CoMo2(101) surface in I4/mcm, 3.7 Å thick film by PBEsol => electronic DOS in a window of about ±0.2 eV centered on the Fermi energy 1.580 states/eV per atom
magnesium germanide, film with its surfaces parallel to the (111) planes, about 11 Å thick, with calcium in place of the outermost magnesium by PBEsol => mean distance to the closest neighbouring atom 2.785 angstrom, geometric thickness (center to center of the outermost atoms) 9.805 angstrom, substituent–host nearest-neighbor distance in the film 2.862 angstrom
AlCZr2 MAX phase(11-20) surface, 8.2 Å thick film by PBEsol => electronic DOS in a window of about ±0.2 eV centered on the Fermi energy 0.742 states/eV per atom
Ge5HfN8 in I-4, neutral N vacancy (next to 3 Ge), 28-atom simulation cell by PBE (remark: doubtful: the moment doesn't fit the electron count, so bands are partly filled on this k-mesh) => theoretical widest band gap in the vicinity of the Fermi level 0.576 eV, theoretical gap between the highest occupied and lowest unoccupied levels 0.000 eV
Li4Sr in P63/mmc, neutral H in an interstitial position, 30-atom simulation cell by vdW-DF => electronic DOS in a window of about ±0.4 eV centered on the Fermi energy 0.584 states/eV per atom
MoW2S6, neutral S-on-Mo antisite in a sheet, 36-atom cell by r2SCAN => geometric thickness (center to center of the outermost atoms) 3.137 angstrom, average outward displacement of the defect's nearest neighbors 0.063 angstrom, displacement d_max of the most displaced host atom 0.102 angstrom
BN in P-6m2, sheet, 1 layer by r2SCAN+rVV10 => ionisation energy 6.04 eV
ordered Ta0.25Nb0.75O2 in Cmmm, neutral O vacancy (site 1 of 3), 24-atom simulation cell by PBEsol (remark: doubtful: the average over energy may be far from the value at the Fermi level itself, and can even change the other way) => electronic DOS in a window of about ±0.4 eV centered on the Fermi energy 0.295 states/eV per atom